{"formula": "Mg5CoO6", "sg": "C2/m", "xc": "r2SCAN+U", "me* along b [m₀]": 16, "electron effective mass along a [m₀]": 17}
{"formula": "BaCuAgAs2", "sg": "I-4m2", "xc": "DFT (r2SCAN)", "average imaginary part of the interband relative permittivity (800–2500 nm)": 18}
{"formula": "Sc-Ir-Sn compound Sc₅Ir₄Sn", "sg": "P4/mmm, no. 123", "xc": "DFT (r2SCAN)", "real part of the dielectric constant at a wavelength of 633 nm": -6.9, "absorptive part ε2 of the complex permittivity for 633 nm light": 18}
{"formula": "Ca-La-Mg compound Ca₂LaMg₅", "sg": "I4/mmm, no. 139", "xc": "DFT (r2SCAN)", "B0 [GPa]": 31}